First-principles data

ωB97M-V//ωB97X-D3(BJ) predicts that the gas-phase dissociation RhCl(NH2)⁻ → Rh(NH2) + Cl⁻ (remark: not checked against measurements) has a reaction energy for dissociation at 0 K of 2.19 eV.

CCSD(T)//ωB97X-D3(BJ) predicts that gas-phase dissociative attachment (e + Ga(OH<sub>2</sub>) → H<sub>2</sub>O + Ga⁻) (remark: not checked against measurements; an atom's spin-orbit lowering may be too small) has a thermodynamic energy threshold E<sub>thr</sub> at 0 K of -0.10 eV.

r2SCAN+rVV10 predicts that a slab model of the cubic HfO<sub>2</sub> (111) surface (Fm-3m, free-standing, 5 cation layers) (with 4 H2O taken up on each face per 44 Å² cell) (remark: not checked against measurements; the film left that phase as it relaxed, and what it became depends on the search; some molecules are loosely bound and turn easily; sensitive to the arrangement of H) has a mean d(cation–OH) for OH bonded to 2 cations on the face with lower E<sub>vac</sub> of 2.31 Å, an average net Bader charge of OH with 2 cation neighbors at the lower-vacuum-level surface of -0.70 e, a mean Bader charge of H2O bound to no cations (at the face with the lower vacuum level) of -0.01 e, an average bond length of H<sub>2</sub>O bonded to 1 cation on the surface with the lower vacuum level of 2.27 Å and an average Bader charge of H<sub>2</sub>O bonded to 1 cation on the surface with the lower vacuum level of 0.00 e.

HSE06 (partly with r2SCAN force constants) + T-matrix and Boltzmann transport gives nitrogen at an interstitial site in diamond cubic silicon in Fd-3m, no. 227 (charge +1, no free-carrier scattering, 1e20 defects/cm³) (remark: the same calculation in r2SCAN missed its lab check on dopants that give free carriers; from a small supercell, whose images affect the defect strongly) a mean defect-induced phonon scattering rate at 1 THz of 0.46 ns⁻¹, a mean defect-induced phonon scattering rate at 1.5 THz of 3.7 ns⁻¹, a mean defect-induced phonon scattering rate at 2 THz of 36 ns⁻¹, a mean defect-induced phonon scattering rate at 3 THz of 64 ns⁻¹, a mean defect-induced phonon scattering rate at 4 THz of 100 ns⁻¹ and a mean defect-induced phonon scattering rate at 6 THz of 86 ns⁻¹.

a collision-limit estimate on r2SCAN-D4//PBE0-D3(BJ) predicts that the gas-phase reaction Se(SiMe3)2 → Se(SiMe3) + SiMe3 (remark: not checked against measurements) has an upper bound on log10(k∞/s⁻¹) at 200 °C of -16.7, an upper bound on log10(k∞/s⁻¹) at 300 °C of -10.4 and an upper bound on log10(k∞/s⁻¹) at 400 °C of -5.9.

B3LYP-D4/C-PCM with 12 explicit outer waters predicts that the neutral complex [Ta(C<sub>2</sub>H<sub>3</sub>O<sub>2</sub>)(OH)<sub>4</sub>(H<sub>2</sub>O)] in water (octahedral, singlet, ligand bound by 1 carboxyl O; ligand, in any protonation state: acetate) has an average distance from tantalum to the coordinated carboxyl oxygen of 2.161 Å, a mean Ta–O(hydroxido) bond length of 1.925 Å, an average Ta–OH₂ bond length of 2.293 Å, a number of hydrogen bonds accepted from the solute by outer-shell water molecules of 5 and a H-bond count with outer waters (solute as acceptor) of 4.

r2SCAN+rVV10 gives AlMe3/Ge(111):Cl with one Cl on every top Ge atom (coverage 0.80 per nm², intact) a minimum non-bonding separation of adsorbate Al from surface Cl of 3.69 Å.

harmonic transition-state theory on r2SCAN+rVV10//rev-vdW-DF2 predicts that the elementary step WO(C<sub>2</sub>H<sub>4</sub>)Cl<sub>3</sub>* + * → WOCl<sub>3</sub>* + C<sub>2</sub>H<sub>4</sub>* on W(110) (remark: the same calculation in rev-vdW-DF2 missed its lab check on barriers; a bond is so stretched that an adsorbate may be little more than its pieces; the barrier may be far too high, as the path may not begin at the reactant's lowest pose; only an estimate, as no saddle converged) has a log10(k<sub>f</sub>/s⁻¹) at 200 °C of -1.8, a log10(k<sub>f</sub>/s⁻¹) at 300 °C of 1.2 and a log10(k<sub>f</sub>/s⁻¹) at 400 °C of 3.4.

LAK + defect scattering theory gives chlorine at an interstitial site in hexagonal ruthenium metal in P6<sub>3</sub>/mmc, no. 194 a Δρ<sub>0</sub>,avg/c in the dilute limit of 9.32 μΩ cm per at.%.

RPBE on rescaled r2SCAN geometries gives B at a vacancy trap on the N sublattice of hexagonal tantalum mononitride in P-6m2, no. 187 (remark: not checked against measurements) a log₁₀(N<sub>vac</sub>/N<sub>host</sub>) for a trapped B fraction of 0.5 at T = 100 °C of -94.5, a log₁₀(N<sub>vac</sub>/N<sub>host</sub>) for a trapped B fraction of 0.5 at T = 400 °C of -52.2 and a log₁₀(N<sub>vac</sub>/N<sub>host</sub>) for a trapped B fraction of 0.5 at T = 800 °C of -32.5.

PBEsol on rescaled r2SCAN geometries gives a self-supporting film (orientation (110), thickness 0.45 nm) of tetragonal tungsten disilicide in I4/mmm, no. 139 (2 atomic layers) (remark: not checked against measurements) an E − E<sub>bulk</sub> per atom at 0 K of 0.923 eV/atom and an excess energy per unit nominal surface area at 0 K of 2.51 J/m^2.

r²SCAN predicts that the oxygen-molybdenum pair (O<sub>i</sub>–Mo<sub>In</sub>) in bixbyite indium sesquioxide in Ia-3, no. 206 (charge +3, C1 symmetry, local vibrational mode: the only one found about its light atoms, mainly a stretch of O-O) (remark: its lab check passed, but had no case like this; the defect has a further local mode, which wasn't calculated) has an isotopic shift in harmonic frequency when the defect's ¹⁶O is replaced by ¹⁸O of -24.9 1/cm and a harmonic ¹⁶O → ¹⁸O isotope shift for an O atom 1.45 Å from the defect O atom of -26.1 1/cm.

HSE gives substrate-free 1L black phosphorus (phosphorene) with one adsorbed Ti atom (remark: the same atoms are lower as another defect; not checked against measurements) a charge-neutral formation energy, hcp Ti reference of 1.40 eV.

r²SCAN gives orthorhombic SnNi<sub>2</sub>P in Pnma, no. 62 (r2SCAN structure, axes b < c < a) a ρ₀λ product along a (constant mean free path approximation) of 19.5 ×10⁻¹⁶ Ω m², a ρ₀λ product along b (constant mean free path approximation) of 9.57 ×10⁻¹⁶ Ω m², a resistivity–mean free path product for transport along c, constant-λ approximation of 25.0 ×10⁻¹⁶ Ω m² and a resistivity × mean free path (constant MFP, based on direction-averaged conductivity) of 15.3 ×10⁻¹⁶ Ω m².

RPBE//rev-vdW-DF2 gives the reaction Al(CH3CH(CH2)CH3)2(hfac)* → Al(CH3CH(CH2)CH3)(hfac)* + CH3CH(CH2)CH3* on Al-terminated θ-CuAl2(001) (hfac: hexafluoroacetylacetonate) (remark: further bonds break past the saddle) an intrinsic activation energy of the surface step, from the adsorbed reactant of 0.42 eV and a TS energy vs. gas-phase reactant of -0.01 eV.

BEEF-vdW on rev-vdW-DF2 geometries gives an ordered monolayer of the silanetriol C8H20O3Si (O-H* + R-Si(OH)3 → O-Si(OH)2R* + H2O, R = octyl) on hydroxylated α-Al<sub>2</sub>O<sub>3</sub>(0001) (15.3 bridging OH/nm²) (3.41 molecules per nm², 2 per cell) (remark: this kind of calculation missed its lab check; such changes were mostly too negative; the silanes aren't cross-linked) a WF shift vs. uncoated substrate (flat-band vacuum-level step) of 1.56 eV.

r²SCAN gives diffusion of the Ti vacancy along the Σ5 (310)[001] symmetric tilt grain boundary in rock-salt TiN (remark: not checked against measurements) a defect formation energy at the boundary minus that of the same defect in bulk TiN of -0.31 eV.

HSE06 on r2SCAN geometries predicts that an In atom (bonded to 6 O; to 5 O without the defect; 3.53 Å from the defect) at interstitial H (charge +1; as a hydroxyl; nearest metals Zn at 2.5 Å, Ga at 2.5 Å, In at 2.6 Å, In at 2.8 Å and In at 2.9 Å) in amorphous In-Ga-Zn-O (In:Ga:Zn = 3:1:2) (remark: such values missed their lab check, which had only other elements; a learned potential made the glass; the sign means little, as η is near 1) has a ¹¹⁵In C_Q of -137 MHz.

ωB97M-V/SMD//B3LYP-D4 gives the third transition state in the aqueous cleavage of the Si-N bond of Si(OH)2F-NHSiH3 (a cluster model of silicon nitride) by F⁻ (3 further explicit waters, etchant at 1 mol/L, associative path; at this point: H transfer) a Si(central)–N(leaving) Wiberg index of 0.37, a charge of the central Si in Knizia's intrinsic atomic orbital scheme of 1.91 e and an IAO atomic charge on the departing N atom of -0.95 e.

HSE predicts that a lead-for-gallium substitution in wurtzite gallium(III) nitride (in its lowest form at each charge) (remark: not checked against measurements) has a change in defect formation energy at -1.5% volumetric strain under hydrostatic deformation, charge state +1, Fermi level at the VBM of 188 meV, a change in defect formation energy at +1.5% volumetric strain under hydrostatic deformation, charge state +1, Fermi level at the VBM of -182 meV, a change in defect formation energy at -2% biaxial strain in the (001) plane for charge state +1, with the Fermi level at the VBM of 454 meV, a change in defect formation energy at +2% biaxial strain in the (001) plane for charge state +1, with the Fermi level at the VBM of -288 meV, a formation energy relative to the unstrained crystal at -1% strain under [100] uniaxial stress, charge +1, Fermi energy at the valence band edge of 112 meV and a formation energy relative to the unstrained crystal at +1% strain under [100] uniaxial stress, charge +1, Fermi energy at the valence band edge of -39 meV.

B3LYP-D4/C-PCM with no outer waters gives the aqueous [Co(C<sub>2</sub>O<sub>4</sub>)(OH)(H<sub>2</sub>O)<sub>3</sub>]⁻ ion (octahedral, quartet, ligand bound by 2 carboxyl O; ligand, in any protonation state: oxalate) a largest harmonic wavenumber of 3836 1/cm.

r²SCAN gives a bismuth-for-arsenic substitution in cubic gallium(III) arsenide (neutral) a Bi off-centering distance d<sub>off</sub> of 0.00 Å.

rev-vdW-DF2 on r2SCAN+rVV10 geometries gives the reaction Si-O + HCl → Si-Cl + H-O of one molecule with one Si-O bond in fluorosilicate glass (SiOF) with 7 atomic percent fluorine (model composition Si<sub>36</sub>F<sub>8</sub>O<sub>68</sub>) (at one 1.6 Å bond picked as typical, with the attacked Si bonded to 3 O and 1 F, and the leaving O to 2 Si at an angle of 136° to the bond) (remark: not checked against measurements; the glass is a bond-switching model) an E(pre-reaction complex) − E(empty glass) − E(free molecule) of 0.93 eV.

r2SCAN+rVV10 gives a full inhibitor layer of 1,2,4-triazole (bound by triazole + OH* → C2H2N3* + H2O) on amorphous SiO<sub>2</sub> surface bearing 4.1 OH groups per nm² (1.45 nm² cell, 3.4 molecules per nm²) (remark: one patch of a glass that a learned potential made; the full layer is unfavourable at 200 °C and 100 Pa; the slab has a lower form; this layer may not form) a widest opening diameter with the most weakly bound molecule removed of 3.4 Å, a projected vdW area of the molecules per unit surface area, overlaps counted once of 0.66, a maximum gap diameter, d<sub>max</sub> of 3.5 Å and a mean vertical distance from the surface to the molecules' topmost atoms of 2.0 Å.

DD-PBE0 on r2SCAN geometries gives an extra Mo atom in phosphosilicate glass with one P to eight Si (mean over cells' lowest sites) (remark: not checked against measurements; the glass is a bond-switching model) a (2+/3+) thermodynamic transition level above the valence band edge of 2.92 eV.

r²SCAN predicts that an O atom (bonded to 3 In and 1 Zn; 2.48 Å from the defect) at interstitial H (charge -1; as H on metal; nearest metals Ga at 1.8 Å, In at 2.0 Å, Zn at 2.4 Å, In at 2.5 Å and Ga at 2.8 Å) in amorphous In-Ga-Zn-O (In:Ga:Zn = 3:2:1) (remark: such values missed their lab check; a learned potential made the glass; usually not the lowest form at this charge; includes a lasting rearrangement of the glass) has a C_Q(¹⁷O) of -2.28 MHz and an asymmetry parameter of the nuclear quadrupole interaction of 0.06.

rev-vdW-DF2 gives Zn in place of one Mo atom 3.0 Å below the Mo(100) surface (remark: this method missed its lab check on pure metals) a formation energy of substitutional Zn on the Mo site (referenced to the elemental solids) of 0.45 eV and a ΔE<sub>seg</sub> (this site minus the equivalent site at 4.6 Å depth) of -0.42 eV.

r2SCAN with spin–orbit coupling + Boltzmann transport with a constant mean free path gives orthorhombic Rh<sub>2</sub>B in Pnma, no. 62 (r2SCAN structure, axes b < a < c) (remark: the same calculation in r2SCAN missed its lab check; a component's sign depends on the scattering that is assumed) a low-field Hall coefficient R<sub>0</sub> for H ∥ a at T = 295 K of 0.394 ×10⁻¹⁰ m³/C, an ordinary low-field Hall coefficient R<sub>H</sub> for B ∥ b at 295 K (negative for electrons) of -3.00 ×10⁻¹⁰ m³/C, a 295 K low-field ordinary Hall coefficient (B along c, electrons negative, holes positive) of 0.475 ×10⁻¹⁰ m³/C and an orientation-averaged normal Hall coefficient at 295 K (low field, negative for n-type conduction) of -0.710 ×10⁻¹⁰ m³/C.

rev-vdW-DF2 gives the reaction Co(CH2CCH2)(CO)3* → Co(CO)3* + CH2CCH2* on Co(0001) a breaking Co-C bond distance at the TS of 2.52 Å, an imaginary frequency of the transition state (magnitude, rigid slab) of 92 1/cm, a net Bader charge of the adsorbate at the transition state of -1.86 e and a ZPVE correction to the forward barrier height of -0.05 eV.

r2SCAN+rVV10 gives wurtzite Ga<sub>0.75</sub>Sc<sub>0.25</sub>N with 4.17% Y on the cation sublattice (stress-free, one quasi-random Ga34Sc12Y2N48 cell) a mean q<sub>B</sub>(Ga) of 1.64 e, a mean q<sub>B</sub>(Sc) of 1.89 e, a mean q<sub>B</sub>(Y) of 1.99 e and a mean q<sub>B</sub>(N) of -1.72 e.

CCSD(T)//ωB97X-D3(BJ) gives the gas-phase electron-impact dissociative ionization e + SnF<sub>3</sub>(OH) → SnF<sub>3</sub>⁺ + OH + 2e (remark: not checked against measurements) a thermodynamic energy threshold E<sub>thr</sub> at 0 K of 13.87 eV.

PBE0-D3(BJ) predicts that gaseous NbBr2 has an E(BS doublet) − E(quartet) of 56.9 kJ/mol.